Computed values

At the HSE06 at r2SCAN's lattice level, a vacancy–H defect pair (V_O–H_i) in anatase (titanium(IV) oxide) (charge +1, C2v symmetry) (remark: the H fills the vacancy) shows a ⟨d(H–Ti)⟩ (defect H, 3 neighbors, 72-site cell, 1 k-point) of 2.056 Å.